DFT results

[GGA-PBEsol] Cl₆K₂NaY [R3̄]: K_0 = 18 GPa
[EAM (force field)] W2Mo2Co [Cm]: K_0 = 240 GPa
[MACE-MPA-0 (machine-learned potential)] C₂Hf₃O [C2/m]: K_0 = 236 GPa
[GGA-PBEsol] Fe₃La₂ [P3̄m1]: K_0 = 33 GPa
[GGA-PBEsol] Li2BaO2 [P-3m1]: K_0 = 70 GPa
[PET-OMat-S (machine-learned potential)] Hf₄N₇TiV₂ [R3m] (remark: not the ground state): K_0 = 239 GPa
[GGA-PBEsol] HgAlSCl [P3m1] (remark: doubtful: it relaxed to a cell whose proportions differ from the given one's by over 8%): K_0 = 16 GPa
[LC-ωPBE] AsCs₂PSr₂ [P4mm]: K_0 = 22 GPa
[GGA-PBEsol] Cd₂CsKP₂ [P3̄m1]: K_0 = 33 GPa
[PET-OMat-S (machine-learned potential)] AsCu₂K₄Sb [Amm2]: K_0 = 20 GPa
[SevenNet-0 (machine-learned potential)] C₄GeSi₂Sn [I4̄]: K_0 = 193 GPa
[GGA-PBEsol] Co3Si7 [Im-3m]: K_0 = 187 GPa
[PET-OMAD-S (machine-learned potential)] CuRh₄Zr₅ [P4/mmm]: K_0 = 153 GPa
[GGA-PBEsol] CdMg₄O₆Zn [C2]: K_0 = 159 GPa
[r²SCAN] BaCaPdAg [C2]: K_0 = 35 GPa
[GGA-PBEsol] Cu₄O₄SSe₃Y₄ [I4mm]: K_0 = 94 GPa
[PET-MAD-S 1.6 (machine-learned potential)] Al₂S₂Se [Cc]: K_0 = 35 GPa
[MACE-MPA-0 (machine-learned potential)] InPt₈ [I4/mmm]: K_0 = 223 GPa
[r²SCAN] Rb2CaZn2Se2S2 [Cm]: K_0 = 30 GPa
[EAM (force field)] AuCo₂CuNiPt₃ [P1̄]: K_0 = 205 GPa
[MACE-MPA-0 (machine-learned potential)] Ca₂Ga₃Pd₄Si [P4̄m2] (remark: doubtful: it relaxed to a cell whose proportions differ from the given one's by over 8%): K_0 = 76 GPa
[BEEF-vdW] Ba₄Cd₃Mg [Im3̄m]: K_0 = 19 GPa
[r²SCAN] Al₄Co₂Ir [Cmmm]: K_0 = 176 GPa
[GGA-PBEsol] AuFeSb₄ [P2₁/c]: K_0 = 94 GPa